Formula & Space group & Method & Remark & Highest Γ-point phonon frequency [cm-1] \\
\hline
hexagonal MoSeTe & No. 186 & r²SCAN+rVV10 & without LO-TO splitting & 325 \\
tetragonal ScZnInC$_2$ & No. 115 & DFT (PBE) & without LO-TO splitting & 495 \\
cubic Hf$_3$NbC$_4$ & No. 221 & PET-OMat-S (machine-learned potential) & without LO-TO splitting & 583 \\
SnZnO2 & P3m1 & DFT (PBEsol) & without LO-TO splitting & 498 \\